Simulation summary

PBEsol gives BaNi (P63/mmc, No. 194) a heat of formation of 0.03 eV per atom. BEEF-vdW gives Ti3Te5Se (R3, No. 146) a heat of formation of -0.74 eV per atom.